{"formula": "ordered GaTe0.5Se0.5", "sg": "No. 187", "xc": "PBE+D3(BJ)", "lattice constant a [Å]": 3.937, "c [Å]": 16.21, "D_calc [g/cm3]": 5.279, "mean nearest-neighbour (NN) spacing [Å]": 2.511, "shortest bond length from Te to its first coordination sphere [Å]": 2.638, "first-shell Te bond distance (max.) [Å]": 2.638}
{"formula": "CaFe4P2", "sg": "No. 136", "xc": "PBE", "lattice constant a [Å]": 7.032, "c [Å]": 3.601}